First-principles data

r²SCAN run on hexagonal SrCaSn₆ (No. 187) finished: bare plasma frequency ω_pl = 5.46 eV, root mean square (RMS) electron velocity on the Fermi surface = 8.78 ×10⁵ m/s, ρλ = 15.7 ×10⁻¹⁶ Ω m², min. plasma freq. = 3.88 eV, maximum plasma frequency = 7.70 eV, ρλ along the most favorable axis = 8.82 ×10⁻¹⁶ Ω m²
r²SCAN run on YAlGe (I4/mmm) finished: bare plasma frequency ω_pl = 4.25 eV, root mean square (RMS) electron velocity on the Fermi surface = 5.79 ×10⁵ m/s, ρλ = 16.8 ×10⁻¹⁶ Ω m², min. plasma freq. = 4.24 eV, maximum plasma frequency = 4.25 eV, ρλ along the most favorable axis = 15.9 ×10⁻¹⁶ Ω m²
r²SCAN run on tetragonal Ti₂Ni₂Cu₂InGa (No. 115) finished: bare plasma frequency ω_pl = 3.09 eV, root mean square (RMS) electron velocity on the Fermi surface = 3.34 ×10⁵ m/s, ρλ = 18.0 ×10⁻¹⁶ Ω m², min. plasma freq. = 2.91 eV, maximum plasma frequency = 3.18 eV, ρλ along the most favorable axis = 17.0 ×10⁻¹⁶ Ω m²
r²SCAN run on orthorhombic CuGa₂Al₆ (No. 71) finished: bare plasma frequency ω_pl = 6.25 eV, root mean square (RMS) electron velocity on the Fermi surface = 9.97 ×10⁵ m/s, ρλ = 13.0 ×10⁻¹⁶ Ω m², min. plasma freq. = 6.06 eV, maximum plasma frequency = 6.37 eV, ρλ along the most favorable axis = 12.6 ×10⁻¹⁶ Ω m²
r²SCAN run on monoclinic Mn₂Pd₃Au₄ (No. 12) finished: bare plasma frequency ω_pl = 4.35 eV, root mean square (RMS) electron velocity on the Fermi surface = 6.35 ×10⁵ m/s, ρλ = 17.4 ×10⁻¹⁶ Ω m², min. plasma freq. = 3.93 eV, maximum plasma frequency = 4.64 eV, ρλ along the most favorable axis = 15.5 ×10⁻¹⁶ Ω m²
r²SCAN run on monoclinic Pd₂Cu₃ (No. 12) finished: bare plasma frequency ω_pl = 5.74 eV, root mean square (RMS) electron velocity on the Fermi surface = 7.39 ×10⁵ m/s, ρλ = 11.7 ×10⁻¹⁶ Ω m², min. plasma freq. = 5.30 eV, maximum plasma frequency = 6.33 eV, ρλ along the most favorable axis = 10.3 ×10⁻¹⁶ Ω m²
r²SCAN run on rhombohedral LaNiRh₂ (No. 166) finished: bare plasma frequency ω_pl = 2.99 eV, root mean square (RMS) electron velocity on the Fermi surface = 3.02 ×10⁵ m/s, ρλ = 17.7 ×10⁻¹⁶ Ω m², min. plasma freq. = 2.53 eV, maximum plasma frequency = 3.19 eV, ρλ along the most favorable axis = 16.4 ×10⁻¹⁶ Ω m²
r²SCAN run on tetragonal VMnAs (No. 129) finished: bare plasma frequency ω_pl = 2.34 eV, root mean square (RMS) electron velocity on the Fermi surface = 2.86 ×10⁵ m/s, ρλ = 26.7 ×10⁻¹⁶ Ω m², min. plasma freq. = 1.99 eV, maximum plasma frequency = 2.50 eV, ρλ along the most favorable axis = 24.0 ×10⁻¹⁶ Ω m²